Computed values

| crystal | system | method | remark | log10 of the zero-point-corrected forward rate per second (at 125 °C) | log10 of the zero-point-corrected forward rate per second (at 400 °C) | log10 of the zero-point-corrected reverse rate per second (at 125 °C) | log10 of the zero-point-corrected reverse rate per second (at 400 °C) |
|---|---|---|---|---|---|---|---|
| a Ga dangling bond (backed by three N) near the interface of SiO2 on the polar faces of GaN | 0.7 Å into the GaN from interface 1, the Ga face, (0001), of GaN against SiO2, total charge +1, reaction: Ga-H + H on an anion → bare Ga + H2 | HISS + transition-state theory with a kT/h prefactor | one path at one site in one model; not checked against measurements | 7.8 | 10.1 | 10.5 | 11.7 |
| oxygen vacancy near the a-HfO₂/a-InGa₃Zn₂O₈ interface | 6.3 Å into the amorphous InGa3Zn2O8 from interface 2, total charge +1, reaction: H in the O vacancy → the vacancy + H on a nearby anion | HISS + transition-state theory with a kT/h prefactor | one path at one site in one model; not checked against measurements | -6.0 | 2.0 | -11.2 | -1.1 |
| •Si≡Si3 defect near the HfO₂/Si(001) interface | 0.7 Å into the Si from interface 2, the lower (001) face of Si against HfO2, total charge +1, reaction: Si-H + H in a bond of the channel → bare Si + H2 | r²SCAN + transition-state theory with a kT/h prefactor | one path at one site in one model; the same calculation in HSE06 missed its lab check | 2.2 | 6.8 | 7.6 | 10.0 |
| normal O site near the interface of an amorphous HfO₂ film on amorphous In₂O₃ | 2.0 Å into the amorphous HfO2 from interface 1, total charge +1, reaction: O-H → H on another O, sought towards the channel's middle | HISS + transition-state theory with a kT/h prefactor | one path at one site in one model; an end point may not be fully relaxed; not checked against measurements | 9.9 | 11.4 | -5.2 | 2.4 |